| compound | symmetry | system | method | remark | result |
|---|---|---|---|---|---|
| hexagonal AgAs | P63/mmc, no. 194 | - | PBEsol | without LO-TO splitting | maximum zone-center phonon frequency (no LO-TO splitting) 200 cm^-1 |
| rhombohedral TlLuPI | R3m, no. 160 | biaxially strained by -2.4% in the (0001) plane | TASK | - | theoretical band gap 2.69 eV |
| CuAu-ordered Al0.5Ga0.5N | - | biaxially strained by +2% in the (001) plane, cell otherwise fixed | HSE06@PBE | - | theoretical smallest direct gap 3.850 eV |
| tetragonal Ni2PdCoFe4 | P4/mmm, no. 123 | - | MACE-MPA-0 (machine-learned potential) | doubtful: it relaxed to a cell whose proportions differ from the given one's by over 8% | volume per atom 12.4 A^3/atom |